{"formula": "cubic BaEuCd2", "sg": "Fm-3m", "xc": "r²SCAN", "cell volume per atom [Å³ per atom]": 34}
{"formula": "triclinic Ca2Hf3Ta2O13", "sg": "P1", "xc": "r²SCAN", "mass density [g/cm3]": 8.55, "signed distance to the hull of all other phases (positive above) [meV/atom]": 36, "cohesive energy of the solid [eV/atom]": 7.31}
{"formula": "hexagonal Li2Zr3Ge3", "sg": "P6_3/mcm", "case": "without spin polarization", "xc": "r²SCAN", "cell volume per atom [Å³ per atom]": 19}
{"formula": "tetragonal Li2Mn2OS2", "sg": "I4/mmm", "xc": "r2SCAN+rVV10", "magnetization M [μB/atom]": 0.0}
{"formula": "Ca2LaPTe2", "sg": "P-3m1", "xc": "r2SCAN+rVV10", "formation enthalpy [eV/atom]": -1.8}
{"formula": "tetragonal Ca3SiO", "sg": "I4/mmm", "case": "without spin polarization", "xc": "r²SCAN", "mass density [g/cm3]": 2.63, "cohesive energy of the solid [eV/atom]": 4.39}
{"formula": "hexagonal YCo3Si2", "sg": "P6/mmm", "xc": "PBE", "mass density [g/cm3]": 6.52, "signed distance to the hull of all other phases (positive above) [meV/atom]": 13, "cohesive energy of the solid [eV/atom]": 5.43, "D(EF) [per eV per atom]": 0.43}
{"formula": "monoclinic NaH2BS3O12", "sg": "C2", "xc": "DD-r2SCANH", "calculated bandgap energy [eV]": 11.8}
{"formula": "Pt6Be2Al7", "sg": "P-3m1", "xc": "r²SCAN", "mass density [g/cm3]": 10.05, "signed distance to the hull of all other phases (positive above) [meV/atom]": 46, "cohesive energy of the solid [eV/atom]": 5.41, "D(EF) [per eV per atom]": 0.25}
{"formula": "trigonal Fe2OsO6", "sg": "P-31m", "xc": "r2SCAN+U", "formation enthalpy [eV/atom]": -1.4}
{"formula": "C2N4S2", "sg": "P21/c", "xc": "r2SCAN+D4", "formation enthalpy [eV/atom]": 0.4}
{"formula": "orthorhombic Cs2RbTaS4", "sg": "Pnma", "xc": "HSE06", "formation enthalpy [eV/atom]": -1.4}
{"formula": "hexagonal LuNi3Zn2", "sg": "P6/mmm", "xc": "r²SCAN", "formation enthalpy [eV/atom]": -0.4}
{"formula": "rhombohedral Ti2PTe2", "sg": "R-3m", "xc": "r2SCAN+D4", "mass density [g/cm3]": 5.68, "signed distance to the hull of all other phases (positive above) [meV/atom]": -11, "D(EF) [per eV per atom]": 0.39}
{"formula": "orthorhombic Cs2Mn3Se4", "sg": "Ibam", "xc": "r²SCAN", "cell volume per atom [Å³ per atom]": 30}
{"formula": "tetragonal Rb2AuSn", "sg": "I-42m", "xc": "PBE", "cell volume per atom [Å³ per atom]": 49}